First-principles data

DFT-PBEsol predicts that the (010) surface of Ba2HfOS3 (Immm) (12.4 Å film) has an electron affinity of 2.92 eV. DFT-HSE06 gives the (100) surface of Si2CGe (C2) (12.0 Å film) a calculated smallest direct gap of 0.990 eV. DFT-PBEsol gives Bi substituting for Ge in GeCr2VSe6 (R3) (1 in 4) a density of states within about 0.4 eV of the Fermi level of 0.433 states/eV per atom, a spin polarisation near the Fermi level of 74.24 %, a net spin moment of the cell of 29.62 μB and a largest spin moment on one atom of 2.845 μB. DFT-PBEsol gives Rb3O4F (I4/mmm) (remark: without LO-TO splitting) a top optical phonon of 1202 cm⁻¹. DFT-r2SCAN gives Co2Sc7S2(010) surface (Imm2) (20.3 Å film) a density of states within about 0.2 eV of the Fermi level of 0.794 states/eV per atom. DFT-r2SCAN gives Ga at the Al position (next to 2 Al) in Al3CuY3 (P-1) (1 in 12) a substitution energy of -0.66 eV. AM05 gives a neutral Al vacancy defect (14-fold site) in Al5Ni4Ru (P4/m) (30-atom cell, from the pure elements) (remark: doubtful: it includes the strain energy of another functional's geometry) a defect formation energy of 3.17 eV. DFT-r2SCAN predicts that a neutral In vacancy defect in InAgBaP2 (C2/m) (30-atom cell) has a calculated widest gap near the Fermi level of 0.455 eV and a calculated gap between filled and empty levels of 0.000 eV. DFT-PBEsol predicts that AlGa4InAs6 (P3) has an energy of formation of -0.30 eV per atom. DFT-r2SCAN predicts that NiZrGe(11-20) surface (P63mc) (8.1 Å film) has a work function of 4.09 eV. DFT-PBEsol predicts that Ga2Ag2SSe3(100) surface (C2) (16.3 Å film) has an ionization potential of 6.05 eV. mTASK predicts that neutral antisite Al on the Ta sublattice in AlTaMg2B8 (P6/mmm) (48-atom cell) has a density of states within about 0.4 eV of the Fermi level of 0.112 states/eV per atom. r²SCAN+rVV10 gives Pb4SSe2Te(110) surface (P4/mmm) (15.4 Å film) (remark: doubtful) a surface energy of 0.26 J/m². DFT-r2SCAN predicts that the (010) surface of ZrPdGe (P21/m) (3.9 Å film) has a surface energy of 1.85 J/m². DFT-HSE06 predicts that Li2Rb3CsSb2 (Pm) (remark: doubtful: it includes the strain energy of another functional's geometry) has an energy of mixing from Cs2LiSb and Rb2LiSb in the Cmcm structure of 2.666 meV/atom. r²SCAN+D3(BJ) gives the (110) surface of Ta3In (P4/mmm) (9.6 Å film) a work function of 4.83 eV. DFT (LDA) gives AlPtMnTi(110) surface (F-43m) (6.3 Å film) (remark: doubtful) a net moment of 0.60 μB per atom. rev-vdW-DF2 gives As at the Ge position (5-fold site) in RuLaGe3 (I4mm) (1 in 15) a density of states within about 0.4 eV of the Fermi level of 0.385 states/eV per atom. BEEF-vdW predicts that marcasite-type cobalt diselenide(010) surface (11.4 Å film) has a density of states within about 0.2 eV of the Fermi level of 0.505 states/eV per atom. DFT-PBEsol gives In2Ni9La(100) surface (P4/mbm) (8.2 Å film) a work function of 4.65 eV. DFT-r2SCAN gives the (010) surface of In3Ga2AsSb4 (Cm) (4.4 Å film) a surface energy of 0.41 J/m². DFT-r2SCAN gives NiHf2GeSi(010) surface (C2/m) (3.9 Å film) a calculated band gap of 0.00 eV. DFT-PBEsol predicts that AlGa2Ta(100) surface (I4/mmm) (3.8 Å film) has a work function of 4.21 eV. HISS+SOC gives BiAlPt2Zr2 (I-42d) a mean electron mass of 0.68 electron masses. DFT-HSE06 predicts that C at the N position (next to 3 Ga and 3 Sc) in Al2GaSc2N5 (R-3m) (20% C) has a calculated gap between filled and empty levels of 0.000 eV. r²SCAN+SOC gives Ag4Pd10NbTa (Cmmm) a calculated band gap of 0.00 eV. MACE-MPA-0 (machine-learned potential) gives Ni10CoFe (C2/m) a transverse speed of sound in a polycrystal of 3.382 km/s and an elastic Debye temperature of 505.1 K. DFT-r2SCAN gives the (11-20) surface of AgBr3 (R-3m) (8.4 Å film) a mean distance to the nearest neighbour of 2.594 Å, a distance between the film's outermost nuclei of 6.299 Å and a shortest distance between two atoms of 2.577 Å. DFT-PBEsol gives a neutral Mg vacancy defect (site 2 of 5) in CoMg13 (C2/m) (28-atom cell) a density of states within about 0.4 eV of the Fermi level of 0.450 states/eV per atom. DFT-r2SCAN gives a neutral K interstitial in NaKTeBr6 (P312) (27-atom cell) a largest shift of a host atom of 2.518 Å. DFT-HSE06 predicts that Sn2Ni3CuAu(010) surface (Cm) (9.8 Å film) has a work function of 4.53 eV. DFT-r2SCAN predicts that Au2AgIn2Sn (P-4m2) has a density of states within about 0.4 eV of the Fermi level of 0.343 states/eV per atom.